Q: What does PBEsol on r2SCAN geometries give for vacancy-assisted zirconium migration in Ta₂AlC [P6₃/mmc] (from substitutional Zr on the Al sublattice plus an Al vacancy, the most stable pair having Zr on an Ta site) (remark: the same calculation in r2SCAN missed its lab check; diffusion in real samples may be far faster)?
A: The activation energy of diffusion with equilibrium vacancies (against bulk Al) is 4.05 eV.

Q: What does r²SCAN give for vacancy-assisted titanium migration in HfB₂ [P6/mmm] (substitutional on the Hf site, paired with a Hf vacancy, chemical potentials limited by the elemental phases or spontaneous vacancy formation, competing compounds neglected) (remark: this method missed its lab check; may not be converged with the cell's size; diffusion in real samples may be far faster)?
A: The activation energy of diffusion with equilibrium vacancies (Hf-rich) is 10.92 eV and the activation energy of diffusion with equilibrium vacancies (B-rich) is 7.71 eV.

Q: What does optB86b-vdW on r2SCAN geometries give for vacancy-assisted tantalum migration in Ti₂CN [I4₁/amd] (ordered alloy, substitutional on the Ti site, paired with a Ti vacancy) (remark: the same calculation in r2SCAN missed its lab check; diffusion in real samples may be far faster)?
A: The activation energy of diffusion with equilibrium vacancies (against bulk Ti) is 10.41 eV.

Q: What does r²SCAN give for Ir migration by the vacancy mechanism in WC [P-6m2] (on W's site, paired with a vacancy of W, rich limits set by the pure elements or spontaneous vacancies, ignoring other compounds) (remark: this method missed its lab check; diffusion in real samples may be far faster)?
A: The activation energy of diffusion with equilibrium vacancies (W-rich) is 10.14 eV and the activation energy of diffusion with equilibrium vacancies (C-rich) is 9.68 eV.

Task: estimate the PBEsol on r2SCAN geometries result for vacancy-assisted beryllium migration in RuTi [Pm-3m] (substitutional on the Ti site, paired with a Ti vacancy, chemical potentials limited by the elemental phases or spontaneous vacancy formation, competing compounds neglected) (remark: the same calculation in r2SCAN missed its lab check; may not be converged with the cell's size; an upper bound; diffusion in real samples may be far faster).
Answer: activation energy of diffusion with equilibrium vacancies (Ru-rich) 5.29 eV and activation energy of diffusion with equilibrium vacancies (Ti-rich) 6.80 eV

Q: What does r²SCAN give for Bi migration by the vacancy mechanism in W2C [P-31m] (on W's site, paired with a vacancy of W, rich limits set by the pure elements or spontaneous vacancies, ignoring other compounds) (remark: this method missed its lab check; diffusion in real samples may be far faster)?
A: The activation energy of diffusion with equilibrium vacancies (W-rich) is 3.28 eV and the activation energy of diffusion with equilibrium vacancies (C-rich) is 3.24 eV.

Q: What does r²SCAN give for vacancy-assisted antimony migration in ZrC [Fm-3m] (substitutional on the C site, paired with a C vacancy, chemical potentials limited by the elemental phases or spontaneous vacancy formation, competing compounds neglected) (remark: this method missed its lab check; diffusion in real samples may be far faster)?
A: The activation energy of diffusion with equilibrium vacancies (Zr-rich) is 3.27 eV and the activation energy of diffusion with equilibrium vacancies (C-rich) is 4.42 eV.

Q: What does PBEsol on r2SCAN geometries give for vacancy-assisted tin migration in Ta₂C [P-3m1] (substitutional on the Ta site, paired with a Ta vacancy, chemical potentials limited by the elemental phases or spontaneous vacancy formation, competing compounds neglected) (remark: the same calculation in r2SCAN missed its lab check; diffusion in real samples may be far faster)?
A: The activation energy of diffusion with equilibrium vacancies (Ta-rich) is 8.75 eV and the activation energy of diffusion with equilibrium vacancies (C-rich) is 7.75 eV.

Task: estimate the PBEsol on r2SCAN geometries result for vacancy-assisted calcium migration in Ti₂AlC [P6₃/mmc] (replacing aluminum, with an aluminum-site vacancy as its partner) (remark: the same calculation in r2SCAN missed its lab check; a structure wasn't relaxed in its final electronic state; diffusion in real samples may be far faster).
Answer: activation energy of diffusion with equilibrium vacancies (against bulk Al) 3.82 eV

Q: What does PBEsol on r2SCAN geometries give for vacancy-assisted gold migration in Zr [P6₃/mmc] (replacing zirconium, with a zirconium-site vacancy as its partner) (remark: the same calculation in r2SCAN missed its lab check on differences between solutes)?
A: The activation energy of diffusion with equilibrium vacancies is 3.00 eV and the activation energy of diffusion at a fixed vacancy concentration is 0.82 eV.

Task: estimate the r²SCAN result for vacancy-assisted lithium migration in Mo₂C [Pbcn] (replacing molybdenum, paired with a molybdenum vacancy, axes a < c < b, rich limits from the pure elements or spontaneous vacancy formation, competing compounds not considered) (remark: this method missed its lab check; diffusion in real samples may be far faster).
Answer: activation energy of diffusion with equilibrium vacancies (Mo-rich) 5.13 eV and activation energy of diffusion with equilibrium vacancies (C-rich) 4.88 eV

Task: estimate the optB86b-vdW on r2SCAN geometries result for vacancy-assisted hafnium migration in TaN [P-62m] (substitutional on the Ta site, paired with a Ta vacancy, chemical potentials limited by the elemental phases or spontaneous vacancy formation, competing compounds neglected) (remark: the same calculation in r2SCAN missed its lab check; may not be converged with the cell's size; diffusion in real samples may be far faster).
Answer: activation energy of diffusion with equilibrium vacancies (Ta-rich) 6.56 eV and activation energy of diffusion with equilibrium vacancies (N-rich) 3.88 eV